DFT results

PBEsol predicts that MgBeSe2 (I-42d) has a lowest optical phonon at the zone centre (negative if imaginary) of 90.16 cm⁻¹, a mean electronic relative permittivity of 5.526, a long-wavelength refractive index (mean over directions) of 2.351 and a birefringence (extraordinary less ordinary index) of -0.010.

PET-MAD-S 1.6 (machine-learned potential) predicts that Sr₂PtSn₆ (P3̄m1) has a lowest optical phonon at the zone centre (negative if imaginary) of 13.52 cm⁻¹.

MACE-MPA-0 (machine-learned potential) gives HfTiSe₄ (Imma) a lowest optical phonon at the zone centre (negative if imaginary) of 39.93 cm⁻¹.

PET-OMat-S (machine-learned potential) predicts that PdPS (P2₁3) has a lowest optical phonon at the zone centre (negative if imaginary) of 108.6 cm⁻¹.

PBEsol gives Y₂Pt₃Cu (P6₃/mmc) a lowest optical phonon at the zone centre (negative if imaginary) of 43.95 cm⁻¹.

PET-OMat-S (machine-learned potential) predicts that SrHfSb₂ (R3̄m) has a lowest optical phonon at the zone centre (negative if imaginary) of 82.50 cm⁻¹.

PET-OMat-S (machine-learned potential) gives WMo2Cr (P4mm) a lowest optical phonon at the zone centre (negative if imaginary) of 124.1 cm⁻¹.

MACE-MPA-0+D3(BJ) (machine-learned potential) predicts that YBiO₄ (C2/c) has a lowest optical phonon at the zone centre (negative if imaginary) of 92.60 cm⁻¹.

PET-OMAD-S (machine-learned potential) gives Hf4CuZn3 (P4/mmm) a lowest optical phonon at the zone centre (negative if imaginary) of 56.69 cm⁻¹.

PET-OMat-S (machine-learned potential) gives Rh4Pt (I4/m) a lowest optical phonon at the zone centre (negative if imaginary) of 143.1 cm⁻¹.

PBEsol gives Hg₂Zn₃S₄Se (Cm) a lowest optical phonon at the zone centre (negative if imaginary) of 27.49 cm⁻¹.

PBEsol gives RuIrO4 (I41md) a lowest optical phonon at the zone centre (negative if imaginary) of 187.8 cm⁻¹.

PBEsol gives ZrTa2WC4 (I-4m2) a lowest optical phonon at the zone centre (negative if imaginary) of 112.8 cm⁻¹.

AM05 predicts that CaAuSb (P6₃mc) has a lowest optical phonon at the zone centre (negative if imaginary) of 56.07 cm⁻¹.

PET-OMAD-S (machine-learned potential) gives LaRhGa3 (I4mm) a lowest optical phonon at the zone centre (negative if imaginary) of 67.29 cm⁻¹.

PET-MAD-S 1.6 (machine-learned potential) gives In₂PSb (Ima2) a lowest optical phonon at the zone centre (negative if imaginary) of 34.54 cm⁻¹.

PET-MAD-S 1.6 (machine-learned potential) predicts that CuGa2AsTe2 (I-4m2) has a lowest optical phonon at the zone centre (negative if imaginary) of 58.47 cm⁻¹.

PET-OMAD-S (machine-learned potential) gives Ca₅Pd₄Au (P4/mmm) a lowest optical phonon at the zone centre (negative if imaginary) of 37.15 cm⁻¹.

PET-MAD-S 1.6 (machine-learned potential) gives CsRb4F5 (C2/m) a lowest optical phonon at the zone centre (negative if imaginary) of 47.27 cm⁻¹.

PET-OMat-S (machine-learned potential) gives gersdorffite-Pca21 (NiAsS) a lowest optical phonon at the zone centre (negative if imaginary) of 114.7 cm⁻¹.

PBEsol predicts that TaNiGa (P6̄2m) has a lowest optical phonon at the zone centre (negative if imaginary) of 75.38 cm⁻¹.

PBEsol predicts that Ag₂Cu₃ (R3̄m) has a lowest optical phonon at the zone centre (negative if imaginary) of 52.54 cm⁻¹.

PBEsol gives Fe₅Pt₃PdNi (P4mm) a lowest optical phonon at the zone centre (negative if imaginary) of 48.27 cm⁻¹.

PBEsol predicts that Ca₂VO₄ (Pbam) has a lowest optical phonon at the zone centre (negative if imaginary) of -134.9 cm⁻¹.

r2SCAN predicts that NiGe₄ (P4/nbm) (remark: doubtful) has a lowest optical phonon at the zone centre (negative if imaginary) of -38.29 cm⁻¹.

SevenNet-0 (machine-learned potential) gives Ti2VGe2 (P4/mbm) a lowest optical phonon at the zone centre (negative if imaginary) of 74.33 cm⁻¹.

PBEsol predicts that Ti₄VFe₅ (P4/mmm) has a lowest optical phonon at the zone centre (negative if imaginary) of 75.34 cm⁻¹.

PBEsol predicts that CaCu2Al (R3m) has a lowest optical phonon at the zone centre (negative if imaginary) of 56.89 cm⁻¹.

PBEsol predicts that MgLaCu₂Al (I4̄m2) has a lowest optical phonon at the zone centre (negative if imaginary) of 104.7 cm⁻¹.

PBEsol gives Ta₅Pt (C2/m) a lowest optical phonon at the zone centre (negative if imaginary) of 103.2 cm⁻¹.

PET-MAD-S 1.6 (machine-learned potential) predicts that Mg₃La₃Pt₂Pd (P6̄2m) has a lowest optical phonon at the zone centre (negative if imaginary) of 64.52 cm⁻¹.

EAM (force field) gives Co₅Pt₄Ni₄ (I4/m) a lowest optical phonon at the zone centre (negative if imaginary) of 69.18 cm⁻¹.